Simulation summary

## α-cristobalite SiO2(101) with 4.9 single silanols per nm², reaction O-H* + GaEt3 → O-GaEt2* + C2H6 (first ligand exchange), 1.63 nm² cell
HSE06-D3(BJ)//r²SCAN+rVV10 results
remark: r2SCAN+rVV10 missed its lab check on barriers
activation barrier relative to the adsorbed state: 0.77 eV
apparent barrier referenced to separated reactants: -0.24 eV
energy barrier of the reverse surface reaction, from adsorbed products: 1.63 eV
overall barrier height, largest energy difference between any state and a later, higher one, counting desorption: 0.77 eV